Calculated properties

When H2 adsorbed on a full inhibitor layer of thiophene (bound by thiophene → C4H3S* + ½ H2; 3.9 per nm²) on bare (100) face of TiN (A = 1.78 nm² per cell) is calculated with optB88-vdW//r²SCAN+rVV10 (remark: r2SCAN+rVV10 missed its lab check on layers' densities and losses), the adsorption energy of the intact molecule, negative when bound is -0.20 eV.